interstitial H in the near-interface region of the Al2O3/In0.5Ga0.5As(110) system, 0.3 Å into the amorphous Al2O3 from interface 2, the lower (110) face of In0.5Ga0.5As against Al2O3, bonded to 1 As at charge +1, bonded to 1 As at charge -1
functional: hybrid DFT (HSE06)
remark: one site in one model; this method missed its lab check
isotropic Ga-69 hyperfine coupling of the atom with the most spin (charge state 0): 3428.3 MHz